First-principles data

Crystal & Space group & Case & Theory & Result \\
\hline
zinc-blende AlAs & F-43m & O substituting for As (OAs), charge +1, atom: As with 4 Al at 2.39 to 2.49 Å, 4.6 Å from the defect & r2SCAN meta-GGA & As Bader charge q (ground state) -1.99 e; Bader charge difference Δq of As (defective minus pristine crystal) 0.00 e \\
zinc-blende GaAs & - & antisite As on the Ga sublattice (AsGa), charge 0, atom: As with 4 As at 2.57 to 2.61 Å, part of the defect & r2SCAN meta-GGA & As Bader charge q (ground state) 0.23 e; Bader charge difference Δq of As (defective minus pristine crystal) 0.90 e \\
CuAu-I ordered InGaAs$_2$ & P-4m2 & C substituting for As (CAs), In and Ga in alternate (001) planes (the real alloy is mostly random), charge -1, atom: As with 2 Ga at 2.50 to 2.57 Å and 2 In at 2.62 Å, 4.0 Å from the defect & r2SCAN meta-GGA & As Bader charge q (ground state) -0.71 e; Bader charge difference Δq of As (defective minus pristine crystal) -0.02 e \\
Au & Fm-3m & As replacing Au at the peak of the γ-surface path for a 1/6[11-2] displacement on (111) & r2SCAN meta-GGA & arsenic Bader net charge at the nearest site to the fault plane 0.22 e; nearest-neighbor distance of As on the site nearest the fault plane 2.748 Å; arsenic Bader net charge away from the fault (bulk-like site) 0.22 e; nearest-neighbor distance of As far from the fault 2.921 Å; relaxation volume far from the fault 1.8 Å³ \\
quartz (SiO$_2$) & P3$_2$21 & C–As complex (CSi–AsSi), charge +1, atom: As with 4 O at 1.62 to 1.72 Å, part of the defect & r2SCAN meta-GGA & As Bader charge q (ground state) 2.74 e \\